crystal & symmetry & theory & result \\
\hline
Hf2CoGe & Amm2 & r2SCAN & N(EF) with SOC 0.51 per eV per atom \\
NbNi15Sb4 & P4/mmm & r2SCAN & N(EF) with SOC 0.72 per eV per atom \\
Ba2AuGe & Cmcm, orthorhombic & r2SCAN & N(EF) with SOC 0.57 per eV per atom \\
Pt6Zn5Si & Immm, orthorhombic & r2SCAN & N(EF) with SOC 0.20 per eV per atom; binding energy per atom relative to free atoms (SOC included) 4.17 eV per atom \\
Hf6Rh5Ir & Immm, orthorhombic & r2SCAN & N(EF) with SOC 0.73 per eV per atom; binding energy per atom relative to free atoms (SOC included) 6.64 eV per atom \\
Ba2Pd4SbAs3 & P-4m2 & r2SCAN & N(EF) with SOC 0.54 per eV per atom \\
Sc4PdPt5 & C2/m, monoclinic & r2SCAN & N(EF) with SOC 0.55 per eV per atom \\
BiMnSbO6 & P4_2nm, tetragonal & r²SCAN+U & N(EF) with SOC 0.15 per eV per atom \\
W3Ru3Ir2 & Pmmm, orthorhombic & r2SCAN & N(EF) with SOC 0.65 per eV per atom; binding energy per atom relative to free atoms (SOC included) 6.87 eV per atom \\
Sc6BiSb3As2 & C2/m, monoclinic & r2SCAN & N(EF) with SOC 0.16 per eV per atom \\
LiMn2I6 & P-31m, trigonal & r²SCAN+U+rVV10 & N(EF) with SOC 0.71 per eV per atom \\
FrAgTl & P2_1/m, monoclinic & r2SCAN & N(EF) with SOC 0.41 per eV per atom \\
Sr2Ag4Sn3Sb & P-4m2, tetragonal & r2SCAN & N(EF) with SOC 0.38 per eV per atom \\
RbPtPb & C2/m & r2SCAN & N(EF) with SOC 0.32 per eV per atom \\
Ti4AuC2Bi & P-6m2, hexagonal & r2SCAN & N(EF) with SOC 0.51 per eV per atom \\
NpCu5Al7 & Imm2, orthorhombic & r2SCAN & N(EF) with SOC 0.26 per eV per atom \\
MgPt6Zn5 & Immm, orthorhombic & r2SCAN & N(EF) with SOC 0.23 per eV per atom; binding energy per atom relative to free atoms (SOC included) 3.98 eV per atom \\
Pd6SnSbTe & I4mm, tetragonal & r2SCAN & N(EF) with SOC 0.30 per eV per atom \\
Sc3Ni8Ir & R3m & r2SCAN & N(EF) with SOC 0.84 per eV per atom; binding energy per atom relative to free atoms (SOC included) 4.99 eV per atom \\
MgAu5Zn2 & Fmm2, orthorhombic & r2SCAN & N(EF) with SOC 0.29 per eV per atom \\
Tl5Os2Br12 & P-1, triclinic & r²SCAN+rVV10 & N(EF) with SOC 0.41 per eV per atom \\
TaMoIr2 & P4/mmm, tetragonal & r2SCAN & N(EF) with SOC 0.72 per eV per atom \\
RbLiPaTe4 & P2_1/m, monoclinic & r²SCAN+rVV10 & N(EF) with SOC 0.24 per eV per atom \\
Sr2AgAu4Zn3 & P-4m2, tetragonal & r2SCAN & N(EF) with SOC 0.43 per eV per atom \\